DFT results

When tetragonal P42/nmc Hf0.5Zr0.5O2 with Ce substituting 25% of the cations (stress-free, one quasi-random Hf12Zr12Ce8O64 cell) is calculated with HSE06 on r2SCAN+rVV10 geometries (remark: not checked against measurements), the highest occupied state relative to that of the ferroelectric Pca2_1 phase (anion alignment) is -0.08 eV and the conduction band minimum relative to that of the polar Pca21 phase (aligned at the anions) is -0.01 eV.

When antipolar orthorhombic (Pbca) HfO2 with Zr on 25% of the cation sites, with the dopants filling adjacent cation planes in turn, normal to the polar phase's a axis (stress-free, Hf24Zr8O64 cell) is calculated with HSE06 on r2SCAN+rVV10 geometries (remark: not checked against measurements), the highest occupied state relative to that of the ferroelectric Pca2_1 phase (anion alignment) is -0.12 eV and the conduction band minimum relative to that of the polar Pca21 phase (aligned at the anions) is -0.17 eV.

We ran HSE06 on r2SCAN+rVV10 geometries on non-polar orthorhombic (Pbcn) HfO2 with W on 6.25% of the cation sites and compensating vacancies on 3.12% of the cation sites (stress-free, one quasi-random Hf29W2O64 cell) (remark: not checked against measurements) and found that its highest occupied state relative to that of the ferroelectric Pca2_1 phase (anion alignment) is -0.32 eV and its conduction band minimum relative to that of the polar Pca21 phase (aligned at the anions) is 0.26 eV.

We ran HSE06 on r2SCAN+rVV10 geometries on antipolar orthorhombic (Pbca) ZrO2 with Ge on 3.12% of the cation sites (stress-free, one quasi-random Zr31GeO64 cell) (remark: not checked against measurements) and found that its highest occupied state relative to that of the ferroelectric Pca2_1 phase (anion alignment) is 0.04 eV and its conduction band minimum relative to that of the polar Pca21 phase (aligned at the anions) is -0.39 eV.

When HfO2 + 3.12 at.% C (cation basis), orthorhombic Pbca, antipolar (stress-free, one quasi-random Hf31CO64 cell) is calculated with HSE06 on r2SCAN+rVV10 geometries (remark: not checked against measurements), the highest occupied state relative to that of the ferroelectric Pca2_1 phase (anion alignment) is 0.02 eV and the conduction band minimum relative to that of the polar Pca21 phase (aligned at the anions) is -0.07 eV.

We ran HSE06 on r2SCAN+rVV10 geometries on non-polar orthorhombic (Pbcn) HfO2 with Si on 6.25% of the cation sites, with the dopants filling adjacent cation planes in turn, normal to the polar phase's b axis (stress-free, Hf30Si2O64 cell) (remark: not checked against measurements) and found that its highest occupied state relative to that of the ferroelectric Pca2_1 phase (anion alignment) is -0.24 eV and its conduction band minimum relative to that of the polar Pca21 phase (aligned at the anions) is -0.24 eV.

When monoclinic (P21/c) Hf0.5Zr0.5O2 where Gd occupies 6.25% of the cation sites and F occupies 3.12% of the anion sites (stress-free, one quasi-random Hf15Zr15Gd2O62F2 cell) is calculated with HSE06 on r2SCAN+rVV10 geometries (remark: not checked against measurements; 4f levels left out), the highest occupied state relative to that of the ferroelectric Pca2_1 phase (anion alignment) is 0.00 eV and the conduction band minimum relative to that of the polar Pca21 phase (aligned at the anions) is -0.24 eV.

We ran HSE06 on r2SCAN+rVV10 geometries on tetragonal P42/nmc Hf0.5Zr0.5O2 with Si substituting 9.38% of the cations (stress-free, one quasi-random Zr15Hf14Si3O64 cell) (remark: not checked against measurements; the tetragonal cell is distorted, and is tetragonal only on average) and found that its highest occupied state relative to that of the ferroelectric Pca2_1 phase (anion alignment) is -0.14 eV and its conduction band minimum relative to that of the polar Pca21 phase (aligned at the anions) is 0.20 eV.